Calculated properties

Crystal & System & Functional & Remark & Result \\
\hline
gas-phase reaction CoCp(CO) + Si(OH)(OSiH3)3 → CoH(OSi(OSiH3)3)Cp(CO) & second reactant: a molecular model of a lone silanol; surface modeled: silica & ωB97M-V//ωB97X-D3(BJ) & not checked against measurements & enthalpy of the singlet transition state relative to the separated reactants at 298 K 81.7 kJ mol⁻¹ \\
gas-phase reaction SiH3(nPr) → SiH2 + C3H8 & - & PBE0-D3(BJ) & the same calculation in ωB97M-V missed its lab check & ΔH‡ (298 K), one step 278.7 kJ mol⁻¹; entropy of activation at 298 K and 1 bar (one step) 10 J/(mol K) \\
metathesis reaction Nb(CH$_{3}$)$_{3}$Cl$_{2}$ + Si$_{2}$H$_{6}$ → NbH(CH$_{3}$)$_{3}$Cl + SiH$_{3}$SiH$_{2}$Cl in the gas phase & - & ωB97M-V//ωB97X-D3(BJ) & not checked against measurements & enthalpy of the singlet transition state relative to the separated reactants at 298 K 98.3 kJ mol⁻¹ \\
metathesis reaction BCl$_{3}$ + SiH$_{3}$N(CH$_{3}$)$_{2}$ → BCl$_{2}$N(CH$_{3}$)$_{2}$ + SiH$_{3}$Cl in the gas phase & - & PW6B95-D3(BJ)//ωB97X-D3(BJ) & not checked against measurements & enthalpy of the singlet transition state relative to the separated reactants at 298 K -27.2 kJ mol⁻¹ \\